Formula & Space group & System & Theory & Remark & Result \\
\hline
Mo4S5Se3 & P3m1 & neutral Mo vacancy (site 2 of 4), 36-atom simulation cell & PBE+D3(BJ) & doubtful & net μ_spin per cell 0.252 μ_B; maximum local spin moment 0.027 μ_B \\
Bi4Te2Se & R-3m & neutral Bi-on-Te antisite, 28-atom cell, from the pure elements & PBE+D3(BJ) & - & E_form 0.6 eV \\